According to DFT (PBEsol), TiWMn4 in F-43m has a computed band gap of 0.00 eV.
At the DFT (r2SCAN) level, Cu2AuGaSe4 in I-42m ((100) plane strained biaxially by +2%, remaining dimensions unchanged) (remark: doubtful) shows an energy relative to the unstrained cell of 7.562 meV/atom.
At the optB86b-vdW+SOC level, MnPt2Sb in I4/mmm (cell parameters taken from MnRh2Sb) shows a net magnetic moment of 0.97 μB/atom.
At the DFT (r2SCAN) level, Ba4PbSeI2 in P2/m (-3% biaxial strain in the (001) plane) shows a lattice constant a of 8.265 Å, a lattice constant b of 4.855 Å, a lattice constant c of 9.038 Å, a density of 5.258 g/cm³, a mean distance to the nearest neighbour of 3.407 Å and a shortest distance from Pb to its first shell of neighbours of 3.326 Å.